First-principles data

RbSr(CO3)F (P-6m2) / r2SCAN / bulk over shear modulus 2.02 / longitudinal sound speed 4.78 km/s / transverse sound speed 2.61 km/s / mean sound speed 2.91 km/s / Debye temperature 340 K / minimum lattice thermal conductivity 0.86 W/(m K)
U2ClF6 (C2/m) / r²SCAN+U / magnetic moment 0.56 μB/atom